DFT results

Q: What does PBEsol on HSE06 geometries give for the Al–Al complex (Al_Si–Al_Si) in 3C-silicon carbide (3C polytype, charge -1, spin 1/2, about C2v symmetry, nucleus: C with 2 Si at 1.83 Å and 2 Al at 2.01 Å, with the most spin)?
A: The isotropic ¹³C hyperfine coupling constant is 15.7 MHz, the dipolar ¹³C hyperfine coupling constant T (A∥ = a_iso + 2T) is 25.3 MHz and the N↑ − N↓ in the atom's Voronoi cell is 0.265 electrons.

Q: What does HSE06 give for the N–O complex (N_C–O_C) in cubic diamond (carbon) (charge 0, spin 1/2, about Cs symmetry, nucleus: C with 4 C at 1.47 to 1.55 Å, 1.47 Å from the atom with the most spin, mean of 2 alike)?
A: The isotropic ¹³C hyperfine coupling constant is -29.6 MHz, the dipolar ¹³C hyperfine coupling constant T (A∥ = a_iso + 2T) is 1.12 MHz, the N↑ − N↓ in the atom's Voronoi cell is -0.004 electrons, the N_s↑ − N_s↓ in the atom's PAW sphere is -0.005 electrons and the spin-up minus spin-down p occupation in the atom's PAW sphere is -0.020 electrons.